Simulation summary

[r²SCAN+rVV10] SrAl2ZrO6 (space group P4/mmm, No. 123): E_form = -3.30 eV atom⁻¹
[PBE+D3(BJ)] Fe4SeTe3 (space group P4mm), -4.5% uniaxial strain along [100]: net spin moment = 1.00 μB per atom